compound & symmetry & method & theoretical bandgap energy [eV] \\
\hline
Cs3AgO & P63/mmc & evGW@r2SCAN & 2.5 \\
Ag$_{2}$CdSiS$_{3}$Te & Cm, monoclinic & TM & 0.7 \\